First-principles data

HSE predicts that trigonal Ga₆P₅As (P3m1, #156) (at the lattice parameters of In₆P₅As) has a calculated smallest direct gap of 0.155 eV.
GGA-PBE predicts that CdZnSb4 (F222) (remark: without LO-TO splitting) has a highest zone-center phonon of 164 cm-1.
GGA-PBEsol gives tetragonal RbCuMgF₄ (P4/mmm, #123) (remark: doubtful: the cell is unstable against strain in DFT) an elastic constant C11 of 108.9 GPa, an elastic constant C12 of 59.01 GPa, an elastic constant C13 of 1.65 GPa, an elastic constant C33 of 57.15 GPa and an elastic constant C44 of -19.52 GPa.
GGA-PBE predicts that tetragonal ordered Sn₀.₁₂₅Ge₀.₁₂₅Si₀.₇₅ (P-42m, #111) (pressure: 1 GPa) has a volume of 22.2 Å³/atom.
DFT-LDA predicts that h-boron nitride (+2% (0001) biaxial strain, out-of-plane dimension fixed) has an electron effective mass of 0.50 m_e.
GGA-PBEsol predicts that trigonal BaSr₂O₃ (P-3m1, #164) (-3% [0001] uniaxial strain) has a lowest optical phonon at the zone centre (negative if imaginary) of 71.72 cm⁻¹.
PET-MAD-S 1.6+D3(BJ) (machine-learned potential) predicts that WMoO4 (P-6m2) (-1% uniaxial strain along [1-100]) has a lowest optical phonon at the zone centre (negative if imaginary) of 21.00 cm⁻¹.
DFT-LDA predicts that rhombohedral ZnGeS₂ (R-3m, #166) has a density of states within about 0.2 eV of the Fermi level of 0.097 states/eV per atom.
PBE+D3(BJ) gives Ga4TeSeS2 (P3m1) (-1% uniaxial strain along [1-100]) a mean transverse strain of 0.248 %.
SevenNet-l3i5 (machine-learned potential) gives trigonal YAgOS (P3m1, #156) a formation energy of -1.47 eV/atom.
PET-OMat-S (machine-learned potential) gives Li3Cu3PAs (P3m1) an elastic constant C11 of 122.6 GPa, an elastic constant C12 of 64.78 GPa, an elastic constant C13 of 18.30 GPa, an elastic constant C33 of 126.8 GPa and an elastic constant C44 of -24.18 GPa.
HSE predicts that a two-dimensional structure of hafnium trisulfide has an ionization potential of 6.53 eV.
Measurements on unstrained InGaO3 (β-Ga2O3 type, C2/m) find a band gap of 3.3 eV (approximate). HSE predicts that InGaO₃ II (at the lattice parameters of LuGaO₃) has a calculated band gap of 3.09 eV.
GGA-PBEsol gives monoclinic Ga₂AlAs₃ (Cc, #9) an electron effective mass of 0.06 m_e.
GGA-PBE predicts that orthorhombic ordered LiTa₀.₅Nb₀.₅O₃ (Pmm2, #25) has a density of 5.000 g/cm³, a mean distance to the nearest neighbour of 1.939 Å, a lattice constant a of 3.941 Å, a lattice constant b of 7.883 Å, a lattice constant c of 4.102 Å and a mean distance from the Li site to its 12 nearest neighbours of 2.708 Å.
GGA-PBEsol predicts that a sheet of TiSTe (+2% biaxial strain in its plane) (remark: doubtful) has a density of states within about 0.2 eV of the Fermi level of 0.373 states/eV per atom.
PET-MAD-S 1.6 (machine-learned potential) predicts that tetragonal ordered In₀.₅Ga₀.₅N (P-4m2, #115) has an elastic constant C44 of 111.6 GPa, a Poisson's ratio (Hill average) of 0.292, a Vickers hardness (empirical estimate) of 11.71 GPa, a longitudinal speed of sound in a polycrystal of 6.324 km/s, a transverse speed of sound in a polycrystal of 3.427 km/s and an elastic Debye temperature of 479.8 K.
PBE+D3(BJ) predicts that monoclinic ordered Bi₂Se₁.₅Te₁.₅ (Pm, #6) (+1.5% (001) biaxial strain, out-of-plane dimension fixed) has an energy relative to the unstrained cell of 3.581 meV/atom and a mean in-plane stress, positive in tension of 1.192 GPa.
GGA-PBE predicts that tetragonal Pb₄SnSe₅ (I4/mmm, #139) (remark: doubtful: the gap is so narrow that the bands may be crossed or inverted) has a calculated band gap of 0.13 eV.
r2SCAN+D3(BJ) gives monoclinic ordered Mg₀.₂₅Cd₀.₂₅Zn₀.₅O (Pm, #6) (strained +1.5% in shear between [100] and [010]) an electron effective mass of 0.22 m_e.
Experiment gives unstrained CoFe (ordered CsCl type, Pm-3m) an ordered moment of 3.05 μB (for Fe, approximate). GGA-PBE gives tetragonal CoFe (P4/mmm, #123) (at the lattice parameters of CoPt) a density of states within about 0.2 eV of the Fermi level of 1.255 states/eV per atom, a mean Fermi velocity of 2.933 10⁵ m/s, a spin polarisation near the Fermi level of -74.48 % and a largest spin moment on one atom of 2.805 μB.
r2SCAN+rVV10 predicts that Ti2Sn2S7Se (P3m1) (+1.6% uniaxial strain along [1-100]) (remark: doubtful: the gap is so narrow that the bands may be crossed or inverted) has a calculated smallest direct gap of 0.089 eV.
PBE+D3(BJ) predicts that orthorhombic Ta₂WReS₈ (Pmm2, #25) ((010) biaxial strain, ε = -1%) has a longest distance from Ta to its first shell of neighbours of 2.446 Å and a strain normal to the (010) plane of 0.274 %.
GGA-PBE predicts that Hf3SnO8 (Amm2) has a calculated band gap of 2.87 eV.
GGA-PBEsol predicts that rhombohedral TiV₂RuO₆ (R3, #146) (+1% (0001) biaxial strain, out-of-plane dimension fixed) has a calculated band gap of 0.00 eV.
GGA-PBEsol gives cubic AuMn (Pm-3m, #221) a volume of 15.4 Å³/atom.
r²SCAN gives monoclinic HfZr₂MoC₂N₂ (Cm, #8) ((001) biaxial strain, ε = +0.75%) a lattice constant a of 12.56 Å, a lattice constant b of 3.215 Å, a lattice constant c of 5.535 Å, a density of 8.466 g/cm³, a mean distance to the nearest neighbour of 2.244 Å and a shortest distance from C to its first shell of neighbours of 2.212 Å.
r²SCAN predicts that trigonal HfTaAlC (P-3m1, #164) (ordering with P-3m1 symmetry, 0% of pairs unlike) has a lattice constant a of 3.164 Å, a lattice constant c of 14.13 Å, a density of 10.80 g/cm³ and a mean distance to the nearest neighbour of 2.378 Å.
LDA+SOC predicts that hexagonal WReTe₄ (P-6m2, #187) has a density of states within about 0.2 eV of the Fermi level of 0.472 states/eV per atom.
DFT-LDA gives orthorhombic ZrTa₃Si₄ (Pmm2, #25) (pressure: 8 GPa) a volume of 15.0 Å³/atom.
PBE+U gives rhombohedral Ca₃ZnMnO₆ (R-3c, #167) a magnetic moment of 0.00 μB/atom.
GGA-PBEsol gives trigonal ScCu₂GaO₄ (P-3m1, #164) (+0.8% [0001] uniaxial strain) a static dielectric constant of 12.1.